formula; system; theory; remark; result
TiN(001)/m-ZrO2(010)/TiN(001) stack with 5.5 extra O atoms per nm²; "interstitial H (2.0 Å into the monoclinic ZrO2(010) from the electrode's outer plane; nearest its centre are H at 0.0 Å, O at 1.0 Å and O at 2.1 Å) in a stack"; PBEsol on r2SCAN geometries; "atoms' shifts narrowly missed their lab check; one small model of the interface"; "defect-induced initial-state ΔEB(O 1s) for one atom at a distance of 1.0 Å from the defect center 0.67 eV; defect-induced initial-state ΔEB(O 1s) for one atom at a distance of 2.1 Å from the defect center 0.06 eV; defect-induced initial-state ΔEB(Ti 2p) for one atom at a distance of 2.4 Å from the defect center -0.09 eV; defect-induced initial-state ΔEB(N 1s) for one atom at a distance of 2.5 Å from the defect center 0.03 eV; defect-induced initial-state ΔEB(Zr 3d) for one atom at a distance of 2.6 Å from the defect center 0.17 eV; defect-induced O 1s XPS binding energy shift in the initial-state approximation, averaged over 2 atoms located 2.8 Å from the center of the defect 0.01 eV"
Ti adatom on Al-terminated L10 TiAl(111); ideal cut, lowest-energy termination; DFT (PBEsol); "not checked against measurements; uses lower magnetic states in which it wasn't relaxed; this ideal face wouldn't be stable in equilibrium"; effective formation energy at 300 °C relative to the stoichiometric bulk crystal -0.03 eV
amorphous indium gallium zinc oxide with an atomic ratio of In:Ga:Zn = 2:1:2; "O atom (bonded to 1 In, 1 Ga and 2 Zn; 2.76 Å from the defect) at an O vacancy (charge +2; the missing O was bonded to 2 In and 2 Zn; nearest metals Zn at 1.8 Å, In at 2.3 Å, Zn at 2.9 Å, In at 2.9 Å and Zn at 3.2 Å)"; LAK on r2SCAN geometries; "such values missed their lab check; a learned potential made the glass"; ¹⁷O quadrupolar coupling constant C_Q -2.37 MHz
amorphous In-Ga-Zn oxide (In:Ga:Zn = 1:1:4); "O atom (neighbours Ga at 1.83 Å (which has 3 O), Ga at 1.88 Å (4 O), Zn at 2.09 Å (4 O); 2.86 Å from the defect) at an O vacancy (charge +1; the missing O was bonded to 1 Ga and 2 Zn; nearest metals Ga at 1.7 Å, Zn at 1.9 Å, Zn at 2.8 Å, Ga at 3.3 Å and Zn at 3.4 Å)"; HSE06 on r2SCAN geometries; "not checked against measurements; a learned potential made the glass; this form is never the stable one in HSE06"; "¹⁷O isotropic hyperfine coupling constant -36.3 MHz; smallest-magnitude principal value of the ¹⁷O hyperfine tensor -18.9 MHz; principal ¹⁷O HFCC (middle in magnitude) -19.6 MHz; ¹⁷O hyperfine principal value (largest in magnitude) -70.6 MHz"